Calculated properties

r2SCAN+rVV10 run on LaCuO₂ (01-12) [R-3m] grown on Ga₂O₃ (100) [C2/m] finished: W_sep = 0.879 J/m2, shortest interatomic distance across the interface = 1.98 Å, interfacial dipole energy = -1.18 eV
r2SCAN meta-GGA run on Sr/CdTe (110) stack finished: γ_int = -3.77 J/m2
r2SCAN+rVV10 run on R-3 YI3(0001) on Pnma Cd2GeAs4(100) finished: W_sep = 0.224 J/m2, shortest interatomic distance across the interface = 3.72 Å, interfacial dipole energy = -0.265 eV
r2SCAN with HSE06 band edges run on Nb on ZnS(001) (remark: this method failed a lab check: a barrier's change between two contacts on one III–V crystal; this method failed a lab check: a barrier's change between two nitrides or other such compounds on Si or Ge) finished: electron Schottky barrier = 1.16 eV, hole Schottky barrier = 2.20 eV
r2SCAN+rVV10 with HSE06 band edges run on Ge (111) [Fd-3m] with a TbPO₄ (100) [I4₁/amd] overlayer (remark: 4f levels left out) finished: barrier height for holes going from TbPO₄ to Ge = -4.15 eV, barrier height for electrons going from Ge to TbPO₄ = 3.08 eV
HSE06 + spin-orbit coupling run on Zn0.375Cd0.625S0.0625Se0.9375/AlAs0.5Sb0.5 on ZnS0.3125Te0.6875(110) (remark: this method failed a lab check: barrier for electrons) finished: barrier height for electrons going from Zn₀.₃₇₅Cd₀.₆₂₅S₀.₀₆₂₅Se₀.₉₃₇₅ to AlAs₀.₅Sb₀.₅ = 0.822 eV
HSE06 + spin-orbit coupling run on MgS₀.₄₃₇₅Se₀.₄₃₇₅Te₀.₁₂₅/In₀.₉₃₇₅Al₀.₀₆₂₅As₀.₅P₀.₅ heterojunction, (110) orientation, at the in-plane lattice constant of InP finished: barrier height for holes going from MgS₀.₄₃₇₅Se₀.₄₃₇₅Te₀.₁₂₅ to In₀.₉₃₇₅Al₀.₀₆₂₅As₀.₅P₀.₅ = -1.36 eV, calculated band gap E_g of MgS₀.₄₃₇₅Se₀.₄₃₇₅Te₀.₁₂₅ = 3.18 eV, calculated band gap E_g of In₀.₉₃₇₅Al₀.₀₆₂₅As₀.₅P₀.₅ = 0.998 eV
r2SCAN meta-GGA run on monoclinic Zn₃TeS₂ (Cc, No. 9) finished: atomic volume = 22.3 Å3/atom
r2SCAN+rVV10 run on AgCoO₂ (0001) [P6₃/mmc] grown on WSe₂ (0001) [P6₃/mmc] finished: W_sep = 0.916 J/m2, shortest interatomic distance across the interface = 2.43 Å, interfacial dipole energy = -0.0178 eV
r2SCAN+rVV10 with HSE06 band edges run on RbLuO₂ (10-14) [R-3m] with a CdSe (11-20) [P6₃mc] overlayer finished: barrier height for holes going from CdSe to RbLuO₂ = 0.266 eV, barrier height for electrons going from RbLuO₂ to CdSe = -3.45 eV
r2SCAN+rVV10 with HSE06 band edges run on SiC (110) [F-43m] with a BeO (11-20) [P6₃mc] overlayer finished: barrier height for holes going from BeO to SiC = -3.21 eV, barrier height for electrons going from SiC to BeO = 4.16 eV
r2SCAN+rVV10 with HSE06 band edges run on CaO (100) [Fm-3m] with a HfGeO₄ (001) [I4₁/a] overlayer finished: barrier height for holes going from HfGeO₄ to CaO = -3.02 eV, barrier height for electrons going from CaO to HfGeO₄ = -2.09 eV